RuCl2(CO)3* → RuCl(CO)3* + Cl* on Ru(0001) precovered with 7.9 O/nm², slab cell with a surface area of 1.02 nm² by rev-vdW-DF2 (remark: the barrier may be too high, as the path starts above the reactants' lowest state) -> TS Ru···Cl distance (bond cleavage) 3.39 angstrom, magnitude of the TS imaginary frequency with the slab atoms held fixed 38 cm⁻¹, Bader charge on the adsorbate in the transition state (net) -0.62 e, ΔE_ZPE‡ for the forward reaction 0.01 eV